Simulation summary

r2SCAN+rVV10//rev-vdW-DF2 run on CH2* dissociation to CH* and H* on the Al/Ir-terminated IrAl(110) surface at a preadsorbed Al(CH3) coverage of 5.9 nm⁻², surface cell area 1.02 nm² (remark: the same calculation in rev-vdW-DF2 missed its lab check on clean surfaces' barriers; the layer rearranges into a higher form than its reference, and a lower one may exist) finished: intrinsic activation energy of the surface step, from the adsorbed reactant = 0.68 eV, ΔE_TS relative to the clean surface (gas-phase reference for both) = 0.88 eV
r2SCAN+rVV10//rev-vdW-DF2 run on reaction Ta((CH3)3CN)(HN(CH3)2)(N(CH3)2)(NH)* → Ta((CH3)3CN)(N(CH3)2)(NH)* + HN(CH3)2* on N-terminated ε-TaN(10-11) (remark: this method puts whole depositions too far uphill) finished: energy change of the surface reaction, each species adsorbed on its own = -1.15 eV